Computed values

Formula, Symmetry, System, Method, Remark, Result
NaNdSe2, "R-3m, No. 166", "(11-20) slab, 6.3 Å thin film", DFT (PBEsol), -, maximum local spin moment 3.190 Bohr magnetons
La2Au3Al4Ge, "C222, No. 21", "Si_Al center (site 3 of 3), 1/12 substitution", DFT (PBEsol), -, density of states within about 0.4 eV of the Fermi energy 0.385 states/eV per atom
RuIrCuAl, P4mm, -, r2SCAN+D3(BJ), -, average volume per atom 12.9 Å3/atom
Na2CdSnCl6, "R3, No. 146", "neutral Sn_Na center (site 2 of 2), 30-atom supercell, referenced to the pure elements", MS0, doubtful: it includes the strain energy of another functional's geometry, formation enthalpy 4.34 eV